First-principles data

- Pd2Ni2GeSi3 (Pm): PET-OMat-S (machine-learned potential) volume 14 Å³ per atom
- Co2NiSi6 (I4/mmm), +1.6% biaxial strain in the (110) plane: vdW-DF2 density of states within about 0.2 eV of the Fermi level 0.304 states/eV per atom, energy relative to the unstrained cell 3.446 meV/atom, mean in-plane stress, positive in tension 2.357 GPa
- zincblende CdS: PBE mean electron mass 0.12 electron masses [lab value: CdS (phase not stated): electron mass 0.21 m_e (weighted average over directions)]
- ZrTiO4 (I-4m2), -2% biaxial strain in the (001) plane: PBE lowest optical phonon at the zone centre (negative if imaginary) -89.47 cm⁻¹